Calculated properties

Compound	Symmetry	System	Theory	Remark	Energy of formation [eV]
BeZnTe2	Pmc21, no. 26	neutral tellurium vacancy (VTe) (site 1 of 2), 32-atom host supercell, chemical potentials taken from the elemental phases	r2SCAN	-	3.59
HfPt4Se9Te	P3m1, no. 156	neutral tellurium-on-selenium antisite defect (TeSe) (site 4 of 9), 45-atom host supercell, chemical potentials taken from the elemental phases	r2SCAN+D3(BJ)	-	0.16
Be2Zn4SSe5	P3m1, no. 156	neutral sulfur-on-selenium antisite defect (SSe) (site 5 of 5), 48-atom host supercell, chemical potentials taken from the elemental phases	AM05	doubtful: it includes the strain energy of another functional's geometry	-0.02
ordered Ta0.5Nb0.5As	Imm2, no. 44	neutral niobium vacancy (VNb), in-plane biaxial strain of -2.4%, (001)-oriented ({001} in the tetragonal setting), supercell size 36 atoms, elemental reference states	SOGGA11	-	3.58
CaCuIn	P31m, no. 157	neutral copper vacancy (VCu) (next to 3 Ca and 6 In), 27-atom host supercell, chemical potentials taken from the elemental phases	r2SCAN	-	0.33
In3GaSe2S2	P3m1, no. 156	neutral gallium-on-selenium antisite defect (GaSe) (site 2 of 4), 48-atom host supercell, chemical potentials taken from the elemental phases	LDA	doubtful: it includes the strain energy of another functional's geometry	2.56
Mg4Zn4S5Se3	P3m1, no. 156	neutral zinc vacancy (VZn) (site 1 of 4), 48-atom host supercell, chemical potentials taken from the elemental phases	MACE-MPA-0+D3(BJ) (machine-learned potential)	-	4.00
Ru3P2	P-3m1, no. 164	neutral phosphorus vacancy (VP), 30-atom simulation cell, P-rich chemical potentials	r2SCAN	-	4.41
RuIr	Cm	neutral Ir vacancy (site 4 of 5), 30-atom cell, Ir-rich	HSE06	doubtful: it includes the strain energy of another functional's geometry	2.78
HfI3	P-31m, no. 162	neutral hafnium vacancy (VHf), 24-atom simulation cell, I-rich chemical potentials	r2SCAN+D3(BJ)	-	-4.56
MoPt6Pd	P4/mmm	neutral Pd-on-Mo antisite, 32-atom cell, from the pure elements	rev-vdW-DF2	doubtful: it includes the strain energy of another functional's geometry	1.00
Be2Zn4SeTe5	Cm, no. 8	neutral beryllium vacancy (VBe) (next to 4 Te), 36-atom host supercell, chemical potentials taken from the elemental phases	PBEsol	-	1.77
LiNbTe2	P63/mmc, no. 194	neutral niobium-on-tellurium antisite defect (NbTe), 32-atom host supercell, chemical potentials taken from the elemental phases	AM05	doubtful: it includes the strain energy of another functional's geometry	4.89
FePt3Ni2	Cmmm, no. 65	neutral nickel-on-iron antisite defect (NiFe), 36-atom host supercell, chemical potentials taken from the elemental phases	HSE06	doubtful: it includes the strain energy of another functional's geometry	-0.67
ordered Ga0.125Al0.875Sb	Cm, no. 8	neutral oxygen at an interstitial site (O_i), 32-atom host supercell, chemical potentials taken from the elemental phases	r2SCAN+D3(BJ)	-	-1.50
Ba2AgCu	R3m	neutral Ag vacancy, 28-atom cell, from the pure elements	r2SCAN	-	0.94